Computed values

Q: What does r²SCAN ΔSCF on r²SCAN+rVV10 geometries give for a surface O atom (bonded to 3 Zn, and to Ga of the adsorbate; 0.1 Å above the adsorbate-free surface's top heavy atom; one of 2 alike) beside the adsorbed product of the step GaMe3 → GaMe2* + Me* on clean (10-10) surface of wurtzite ZnO (at a coverage of 0.75/nm²) (remark: its lab check passed, but had no case like this; the product may have lower forms)?
A: The BE(O 1s) relative to E_vac of the surface prior to adsorption (single-line experimental calibration) is 535.26 eV, the oxygen 1s core-electron binding energy shift (ΔCEBE) from the same level in the substrate is -0.21 eV, the initial-state O 1s chemical shift referenced to the substrate signal is -0.26 eV and the O 1s XPS shift due to final-state effects, measured from the substrate's own peak is 0.05 eV.

Task: estimate the HISS result for substitutional Al on an Zr site near the amorphous ZrO2/amorphous Al2O3 interface (2.7 Å into the amorphous ZrO2 from interface 1, at a site bonded to 8 O, Fermi level at the VBM of amorphous ZrO2, against fcc Al and hcp Zr) (remark: one site in one model; includes a wider rearrangement of the stack; a hybrid's energy for a metal is a doubtful reference; not checked against measurements).
Answer: formation energy of the defect with charge q = +1 2.30 eV

Q: What does transition-state theory on CCSD(T)//PBE0-D3(BJ) with Lindemann falloff give for the gas-phase reaction Al(CH3)Br2 → AlBr + CH3Br (remark: the same calculation in ωB97M-V missed its lab check on main-group rates)?
A: The log10 k(T, p) in s⁻¹ for T = 300 °C, p = 100 Pa, bath gas N2 is -24.6.

Task: estimate the optB88-vdW//rev-vdW-DF2 result for the reaction Mo(C6H6)2(g) → Mo(s) + C6H6(g) + 3 C2H2(g) (remark: this method missed its lab check, putting depositions too far uphill).
Answer: ΔE_elec of reaction 5.44 eV, Gibbs reaction energy at 200 °C, all gases at 1 bar each 2.65 eV, Gibbs reaction energy at 300 °C, all gases at 1 bar each 2.12 eV and Gibbs reaction energy at 400 °C, all gases at 1 bar each 1.59 eV